Calculated properties

1. YSc2Al [P4/mmm], neutral Al monovacancy (V_Al), 32 atoms per supercell, pure elements as reference: r2SCAN+SOC (remark: doubtful: it includes the strain energy of another functional's geometry) E_form 3.4 eV
2. Ba2TiNbO6 [P4/mmm], neutral Nb self-interstitial (Nb_i), 30 atoms per supercell, pure elements as reference: r2SCAN (remark: doubtful: two programs disagree under PBEsol) E_form 7.3 eV
3. MgRuAs [Pnma], neutral Mg-on-Ru antisite defect (Mg_Ru), 24 atoms per supercell, pure elements as reference: r2SCAN E_form 0.8 eV
4. Hg2Zn5Se2Te5 [P1], neutral Hg monovacancy (V_Hg) (next to 1 Se and 3 Te), 28 atoms per supercell, pure elements as reference: SCAN+rVV10 (remark: doubtful: it includes the strain energy of another functional's geometry) E_form 1.6 eV